Computed values

Compound	System	Functional	Remark	log₁₀ of the Arrhenius prefactor for the surface reaction starting from the adsorbed state, in s⁻¹, at 250 °C	log10(k/s⁻¹) from the adsorbed state at 250 °C
bare (0001) face of ruthenium	reaction HexSH → C6H13S* + H* (by C-H scission; HexSH = hexanethiol), 1.01 nm² cell, gas at 10 Pa	transition-state theory on r²SCAN+rVV10	this method missed its lab check on sticking probabilities; a lower path may exist; with estimated vibrations	12.8	6.8